DFT results

| Formula | Symmetry | Functional | Shear modulus G [GPa] | E [GPa] | Poisson coefficient | Mass per unit volume [g/cc] | B [GPa] | Universal anisotropy |
|---|---|---|---|---|---|---|---|---|
| Pd2InAl | P4/mmm | r2SCAN | 47.2 | 128 | 0.35 | 9.30 | 146 | 0.43 |
| ZnZrTe2 | Amm2, #38 | r2SCAN | 33.9 | 85.6 | 0.26 | 7.13 | 52.9 | 3.3 |